r²SCAN predicts that cubic Mo (#229) (in compression along [100], other stresses relaxed) has a shortest Mo–Mo bond length at peak stress among bonds present in the unstrained crystal of 2.71 Å and a maximum Mo-Mo distance at maximum stress among pairs that are neighbors at zero strain of 3.27 Å.
r²SCAN gives the (3 3 10)[11̄0] symmetric tilt grain boundary in C11b MoSi₂ a min. Mo-Mo interatomic distance, d_min of 2.95 Å, a shortest Mo-Si contact of 2.42 Å and a min. Si-Si interatomic distance, d_min of 2.30 Å.
r²SCAN predicts that the twin boundary in MoP (WC-type, twin plane (404̄1)) has a min. Mo-Mo interatomic distance, d_min of 2.92 Å, a shortest Mo-P contact of 2.34 Å and a min. P-P interatomic distance, d_min of 2.14 Å.